Calculated properties

- β-Si3N4 (P63/m), O substituting for N (site 1 of 2), 6.25% O: PBEsol calculated largest eigenvalue gap in the neighborhood of the Fermi level 3.517 eV, calculated energy of the lowest unoccupied state relative to the highest occupied state 0.000 eV [experimental value: undoped Si3N4 (amorphous): band gap 5.0 eV (stoichiometric)]
- CuPt-ordered GaAs0.5Sb0.5, (11-20) facet, 8.5 Å film: r2SCAN (remark: doubtful: it includes the strain energy of another functional's geometry) E_surf 0.57 J m⁻²
- Cd2ZnSeTe2 (Imm2, #44), (010) facet, 6.5 Å film: PBE (remark: doubtful: it includes the strain energy of another functional's geometry) E_surf 0.31 J m⁻²
- wurtzite InN (P6_3mc, #186), C_{N}, 12.5% C: revPBE+D3(BJ) (remark: doubtful) net spin magnetic moment per cell 0.264 μB, largest atomic spin magnetic moment 0.121 μB